Within PBEsol, orthorhombic Hf3TiN2 (Amm2) is found to have a DOS within ~0.2 eV of EF of 0.438 states/eV per atom.